CH₃ adsorbed on the (110) face of molybdenum with an existing adlayer of 2.3 acac/nm², 1.75 nm² cell, acac: acetylacetonate by rev-vdW-DF2 (remark: this method missed its lab check on clean surfaces; the layer has a lower arrangement that the search missed) -> adsorption energy (negative if bound) -2.62 eV
O-precovered Ir(111) (7.8 O per nm²) with adsorbed IrF₆, in-plane cell area 1.03 nm² by rev-vdW-DF2 (remark: this method missed its lab check on clean surfaces) -> adsorption energy (negative if bound) -1.55 eV, change in adsorption energy from the clean surface (positive if weaker) 0.79 eV
Si₂Cl₆ on Ni/Si-terminated NiSi(111) at an initial Ni adatom coverage of 7.8 × 10¹⁴ cm⁻², in-plane cell area 1.16 nm² by RPBE//rev-vdW-DF2 (remark: the same calculation in rev-vdW-DF2 missed its lab check on clean surfaces; an adsorbed state may be short-lived) -> adsorption energy (negative if bound) 0.54 eV
chd adsorbed on Rh(111) precovered with 9.9 F per nm², 1.01 nm² cell, chd: 1,3-cyclohexadiene by rev-vdW-DF2 (remark: this method missed its lab check on clean surfaces) -> adsorption energy (negative if bound) -2.63 eV, change in adsorption energy from the clean surface (positive if weaker) -0.23 eV
SiH2(CH3)2 adsorbed on W(110) by r²SCAN+rVV10//rev-vdW-DF2 (remark: the same calculation in rev-vdW-DF2 missed its lab check) -> adsorption energy (negative if bound) -2.74 eV, formation energy (against CH4(g), SiH4(g) and H2(g)) -2.24 eV
WF₆ on α-quartz SiO₂(0001) with a surface F density of 9.7 nm⁻², molecularly adsorbed at 0.70 per nm² by ωB97M-V//r²SCAN+rVV10 (remark: not checked against measurements) -> adsorption energy (negative if bound) -0.28 eV
AlCl₃* on Al/Ni-terminated NiAl(110) bearing 1.2 pre-adsorbed N,N′-diisopropylacetamidinate (iPr-amd) ligands per nm², 1.64 nm² cell, iPr-amd: N,N'-diisopropylacetamidinate by optB88-vdW//rev-vdW-DF2 (remark: the same calculation in rev-vdW-DF2 missed its lab check on clean surfaces) -> adsorption energy (negative if bound) -1.61 eV
HBr at Al-terminated ZrAl₃(110) (D0₂₃ phase) by RPBE//rev-vdW-DF2 (remark: the same calculation in rev-vdW-DF2 missed its lab check) -> adsorption energy (negative if bound) 0.00 eV
Cl-precovered Ru(0001) (5.9 Cl per nm²) with adsorbed Zn(C₂H₅)₂, in-plane cell area 1.02 nm² by rev-vdW-DF2 (remark: this method missed its lab check on clean surfaces; an adsorbed state may be short-lived; only a state on top of the layer, and a chemisorbed one may have been missed) -> adsorption energy (negative if bound) -0.49 eV
PH₃ adsorbed on GaAs(110) carrying a single OH on every top-layer Ga and a single H on every top-layer As, molecularly adsorbed at 0.74 per nm² by HSE06-D3//r²SCAN+rVV10 (remark: not checked against measurements; the surface is metastable, as it has a lower form) -> adsorption energy (negative if bound) -0.35 eV
atomic I adsorbed on Co/Si-terminated CoSi(100) precovered with 3.2 Me-amd per nm², 1.56 nm² cell, Me-amd: N,N'-dimethylacetamidinate by r²SCAN+rVV10//rev-vdW-DF2 (remark: the same calculation in rev-vdW-DF2 missed its lab check on clean surfaces; the layer has a lower arrangement that the search missed; the slab's lower magnetic state isn't used) -> adsorption energy (negative if bound) -2.75 eV
AlH2(acac) adsorbed on Al/Cu-terminated θ-CuAl2(101), acac: acetylacetonate by rev-vdW-DF2 (remark: this method missed its lab check) -> adsorption energy (negative if bound) -1.55 eV, formation energy (against Al(s), CH4(g), H2O(g) and H2(g)) 2.68 eV
CO adsorbed on hydroxylated α-Al2O3(1-102), with 4.1 terminal OH and 4.1 bridging OH per nm², coverage 0.82 per nm², intact by rev-vdW-DF2//r²SCAN+rVV10 (remark: not checked against measurements) -> adsorption energy (negative if bound) -0.69 eV
TiCl₄(ads) on Al₃Ti(110) (Al-term., 3.6 CH₃CH(CH₂)CH₃/nm² preadsorbed), in-plane cell area 1.4 nm² by r²SCAN+rVV10//rev-vdW-DF2 (remark: the same calculation in rev-vdW-DF2 missed its lab check on clean surfaces) -> adsorption energy (negative if bound) -0.59 eV
Zr(NEtMe)4 adsorbed on hydroxylated β-Ga2O3(010), with 5.8 terminal OH and 5.8 bridging OH per nm², molecularly adsorbed at 0.49 per nm² by ωB97M-V//r²SCAN+rVV10 (remark: not checked against measurements; at best metastable, as a reacted form is lower in r2SCAN+rVV10) -> adsorption energy (negative if bound) -1.66 eV
atomic Cl adsorbed on Si-terminated NbSi₂(101̄2) precovered with 9.1 Cl per nm², in-plane cell area 1.53 nm² by rev-vdW-DF2 (remark: this method missed its lab check on clean surfaces; the surface itself rearranges; the layer rearranges into a higher form than its reference, and a lower one may exist; the layer has a lower arrangement that the search missed; the search may have missed a lower arrangement of the layer; may include a further rebuilding of the surface) -> adsorption energy (negative if bound) -3.34 eV, change in adsorption energy from the clean surface (positive if weaker) 0.39 eV
B₂H₆ adsorbate on a clean wurtzite ZnO(101̄0) slab, molecularly adsorbed at 0.75 per nm² by RPBE-D3//r²SCAN+rVV10 (remark: not checked against measurements; at best metastable, as a reacted form is lower in r2SCAN+rVV10) -> adsorption energy (negative if bound) -0.71 eV
Rh(acac)3 adsorbed on Al/Rh-terminated RhAl(110), acac: acetylacetonate by rev-vdW-DF2 (remark: this method missed its lab check) -> adsorption energy (negative if bound) -1.55 eV
WBr5 adsorbed on Si-terminated tetragonal WSi2(112) precovered with 5.6 I per nm², 1.24 nm² cell by rev-vdW-DF2 (remark: this method missed its lab check on clean surfaces; the surface itself rearranges; the layer has a lower arrangement that the search missed; may include a further rebuilding of the surface) -> adsorption energy (negative if bound) -0.60 eV
Pt(CH₂CHCH₂)₂ adsorbed on Si-terminated PtSi(011) (axes b < a < c) precovered with 2.5 H per nm², in-plane cell area 1.58 nm² by RPBE//rev-vdW-DF2 (remark: the same calculation in rev-vdW-DF2 missed its lab check on clean surfaces) -> adsorption energy (negative if bound) -2.30 eV, change in adsorption energy from the clean surface (positive if weaker) 0.11 eV
SiH3(NMe2) adsorbed on Ge(100)-(2×1), with one SH and one H on each dimer, and every SH on the same side of the row, molecularly adsorbed at 0.78 per nm² by RPBE-D3//r²SCAN+rVV10 (remark: not checked against measurements; at best metastable, as a reacted form is lower in r2SCAN+rVV10) -> adsorption energy (negative if bound) -0.38 eV
MoO₂Cl₂ adsorbed on the Si-terminated Mo₃Si(110) surface pre-covered by 7.4 Cl nm⁻², in-plane cell area 1.35 nm² by optB88-vdW//rev-vdW-DF2 (remark: the same calculation in rev-vdW-DF2 missed its lab check on clean surfaces; the layer rearranges into a higher form than its reference, and a lower one may exist) -> adsorption energy (negative if bound) -0.91 eV
Hf(NMe2)4/InAs(110), bare surface, molecularly adsorbed at 0.64 per nm² by ωB97M-V//r²SCAN+rVV10 (remark: the same calculation in r2SCAN+rVV10 missed its lab check) -> adsorption energy (negative if bound) -2.11 eV
CH₃CN adsorbed on the Si-terminated CoSi₂(111) surface pre-covered by 2.7 Co nm⁻², in-plane cell area 1.12 nm² by rev-vdW-DF2 (remark: this method missed its lab check on clean surfaces) -> adsorption energy (negative if bound) -1.33 eV, change in adsorption energy from the clean surface (positive if weaker) -0.08 eV
HBr adsorbed on GaN(101̄0) carrying a single NH₂ on every top-layer Ga and a single H on every top-layer N, molecularly adsorbed at 1.01 per nm² by r²SCAN+rVV10 (remark: not checked against measurements; at best metastable, as a reacted form is lower in r2SCAN+rVV10) -> adsorption energy (negative if bound) -0.27 eV
iPrOH adsorbed on bare rutile TiO2(110), coverage 0.87 per nm², intact by RPBE-D3//r²SCAN+rVV10 (remark: depends on the slab's thickness) -> adsorption energy (negative if bound) -1.24 eV
Si(CH3)3(OCH(CH2N(CH3)2)(CH3)) adsorbed on Cu(111) by RPBE//rev-vdW-DF2 (remark: the same calculation in rev-vdW-DF2 missed its lab check) -> adsorption energy (negative if bound) 0.59 eV, formation energy (against CH4(g), NH3(g), H2O(g), SiH4(g) and H2(g)) 6.82 eV
C₂H₆/θ-TaN(0001), bare Ta termination, molecularly adsorbed at 1.12 per nm² by r²SCAN+rVV10 (remark: this method missed its lab check; the surface is metastable, as it has a lower form) -> adsorption energy (negative if bound) -0.28 eV
trisilylamine adsorbed on fluorinated bixbyite In2O3(111), with 3.4 bridging F per nm², molecularly adsorbed at 0.56 per nm² by r²SCAN+rVV10 (remark: not checked against measurements; at best metastable, as a reacted form is lower in r2SCAN+rVV10; a bond of the surface opens) -> adsorption energy (negative if bound) -1.25 eV
CoCp2 adsorbed on aminated monoclinic HfO2(001), with 3.8 bridging NH2 and 3.8 bridging OH per nm², coverage 0.95 per nm², intact by RPBE-D3//r²SCAN+rVV10 (remark: not checked against measurements; the surface is metastable, as it has a lower form) -> adsorption energy (negative if bound) -0.64 eV
MoO₂Br₂* on Si-terminated Mo₅Si₃(110) by rev-vdW-DF2 (remark: this method missed its lab check) -> adsorption energy (negative if bound) -2.96 eV, formation energy (against Mo(s), HBr(g), H2O(g) and H2(g)) -3.59 eV
adsorbed Cl₂ on clean AlN(101̄0), molecularly adsorbed at 1.08 per nm² by RPBE-D3//r²SCAN+rVV10 (remark: not checked against measurements; at best metastable, as a reacted form is lower in r2SCAN+rVV10) -> adsorption energy (negative if bound) -1.17 eV